Q: What does PBEsol give for Cd3S2Te (Imm2) (remark: without LO-TO splitting)?
A: The highest optical phonon frequency at Γ is 280 cm^-1.